Calculated properties

r2SCAN+rVV10 with HSE06 band edges run on ZB indium monophosphide, C_i defect, in the growth that favours it most, with chemical potentials relative to the elements of 0 eV for C (remark: a lower state may be missing; an unsure finite-size correction; not checked against measurements) finished: energy of formation for net charge +4 with the electron chemical potential at the VBM = 3.98 eV
optB88-vdW//rev-vdW-DF2 run on NH2NH adsorbed on Rh(211) with a precoverage of 9.4 NH nm⁻², 1.07 nm² cell (remark: the same calculation in rev-vdW-DF2 missed its lab check on clean surfaces) finished: energy of formation from NH3(g) and H2(g) = 1.32 eV, change in adsorption energy relative to the clean surface (positive = weaker binding) = 1.00 eV
r2SCAN run on gallium-doped tetragonal Hf0.5Zr0.5O2 (space group P42/nmc) with Ga on 6.25% of its cation sites and compensating vacancies on 1.56% of its O sites, clamped to the polar phase's (111) plane at -1% biaxial strain, in its own lowest orientation, one quasi-random Hf15Zr15Ga2O63 cell (remark: the same calculation in r2SCAN+rVV10 missed its lab check; the tetragonal cell is distorted, and is tetragonal only on average) finished: one third of the trace of the static dielectric tensor at fixed strain = 38.8, clamped out-of-plane static dielectric constant, with the fourfold axis tilted about 55° from the normal = 36.7, lowest principal static dielectric constant at constant strain = 19.0, second-largest principal static permittivity at constant strain = 41.9, highest principal static k value at fixed strain = 55.6
binary-encounter-Bethe (BEB) theory on Hartree-Fock orbitals with an ωB97M-V threshold run on gaseous ZnMe(OAc), name: (acetato)(methyl)zinc (remark: not checked against measurements) finished: electron collisional ionisation rate coefficient in a Maxwellian plasma with kT_e = 2 eV = 1.5e-16 m³/s, electron collisional ionisation rate coefficient in a Maxwellian plasma with kT_e = 3 eV = 1.5e-15 m³/s, electron collisional ionisation rate coefficient in a Maxwellian plasma with kT_e = 5 eV = 1.1e-14 m³/s, electron collisional ionisation rate coefficient in a Maxwellian plasma with kT_e = 10 eV = 6.9e-14 m³/s
r2SCAN+rVV10 run on thiophene adsorbed on bare Si(100), with buckled dimers (p(2×2)), coverage 0.85 per nm², intact finished: closest bonding distance of adsorbate C to surface Si = 1.95 Å, largest C-C bond length change, adsorbed minus free molecule = 0.194 Å, largest change in sulfur-carbon bond length on adsorption = 0.126 Å, largest change in carbon-hydrogen bond length on adsorption = 0.013 Å
DD-PBE0 on HSE06 geometries run on 4H-carborundum, (C_i + B_C) complex, 4H polytype, charge 0, spin 1/2, on the quasi-cubic site of C, about Cs symmetry, nucleus: C with 4 Si at 1.84 to 1.91 Å, 2.62 Å from the atom with the most spin, mean of 2 alike (remark: this charge is never the stable one) finished: carbon-13 contact hyperfine coupling = 19.4 MHz, dipolar ¹³C hyperfine coupling constant T (A∥ = a_iso + 2T) = 2.72 MHz, Voronoi atomic spin population ρ = 0.027 electrons
PBE0-D3(BJ) run on gaseous MnCl2 finished: μ = 0.00 D, highest occupied molecular orbital (HOMO) energy = -8.53 eV, calculated ΔE_HOMO-LUMO = 5.59 eV, zero-point correction = 5.9 kJ mol⁻¹, standard entropy S° at 298 K = 292 J/(mol K), harmonic wavenumber of the most intense infrared absorption = 489 cm-1
CCSD(T)//PBE0-D3(BJ) run on the gas-phase reaction FeCp2 + NH3 → FeCp(NH2) + CpH (remark: not checked against measurements; a large T1 diagnostic) finished: ΔH_rxn at 298 K = 227.6 kJ mol⁻¹
transition-state theory on rev-vdW-DF2//r2SCAN+rVV10 (no better than guessing on published processes) run on Si0.5Ge0.5(100)-(2×1), with one H on each dimer atom versus amorphous SiO2 with 4.1 OH per nm², initial uptake of tricarbonyl(trimethylenemethane)ruthenium with no inhibitor, precursor at 10 Pa (remark: this method missed its lab check on sticking probabilities; first steps on ideal surfaces, not a film's selectivity; one patch of a glass that a learned potential made; the reference surface relaxed to a lower form; the slab has a lower form; this approach missed its lab check on selectivity; uptake on H-terminated SiGe is rough) finished: log10 of the uptake rate on H-terminated SiGe over that on SiO2 (150 °C) = -8.7
rev-vdW-DF2 run on Pt(acac)2 crystal, molecular crystal, space group P-1, 1 formula unit per primitive cell (remark: this method missed its lab check on differences between like compounds; probably too high, as the crystal has no thermal expansion or disorder) finished: entropy change from crystal to vapour at 298 K and a pressure of 1 bar = 224 J/(mol K)
RPBE + a wind-force scattering model run on molybdenum (Mo) (space group Im-3m, No. 229), jump of one solute Ni atom into a neighboring Mo vacancy, 2.73 Å jump with fractional vector 0.5, 0.5, 0.5 (remark: the same calculation in r2SCAN missed its lab check; its sign is often wrong in transition metals) finished: electron-wind coefficient K = Z*_wind ρ for current along the jump (negative for a push along the electron flow) = -130 μΩ·cm
CCSD(T)//ωB97X-D3(BJ) run on gas-phase dissociative electron attachment e⁻ + GaMe(CF3) → Ga(CF3) + CH3⁻ (remark: not checked against measurements) finished: thermochemical threshold at 0 K = 1.21 eV
rev-vdW-DF2 with HSE06 band edges run on wurtzite cadmium(II) selenide (space group P6_3mc, No. 186), P_Cd defect, with the pure elements as reservoirs (remark: not checked against measurements) finished: formation energy ΔE_f with the Fermi level at the center of the bandgap = 2.28 eV, energetically most favorable charge state, Fermi level halfway between VBM and CBM = 1 e
r2SCAN run on gallium mononitride (GaN) (space group P6_3mc, No. 186), wurtzite structure, in tension along [2-1-10], other stresses relaxed finished: relative change in volume ΔV/V_0 under 27.5% tensile strain = 6.4 %
r2SCAN+rVV10 on rescaled r2SCAN geometries run on AlOs (space group Pm-3m, No. 221), N trapped at a vacancy of Al, N next to 2 Al and 3 Os, one Os atom moved from its own site to a site of Al, including the vacancy's formation, N taken from N2 gas, removed Al referred to the pure element (remark: not checked against measurements) finished: solution energy E_sol excluding zero-point energy = 3.42 eV, impurity solution energy after r2SCAN zero-point correction = 3.45 eV
transition-state theory on r2SCAN+rVV10 run on amorphous HfO2 with 6.7 OH/nm², reaction O-H* + MoO2Br2 → O-MoO2Br* + HBr, 1.19 nm² cell, gas at 10 Pa (remark: this method missed its lab check on sticking probabilities; one patch of a glass that a learned potential made; with estimated vibrations) finished: base-10 logarithm of the per-site net rate in s⁻¹ at 150 °C, assuming no competing reactions = 3.0, base-10 logarithm of the per-site net rate in s⁻¹ at 250 °C, assuming no competing reactions = 4.1, base-10 logarithm of the per-site net rate in s⁻¹ at 350 °C, assuming no competing reactions = 4.1, base-10 logarithm of the per-site net rate in s⁻¹ at 450 °C, assuming no competing reactions = 4.1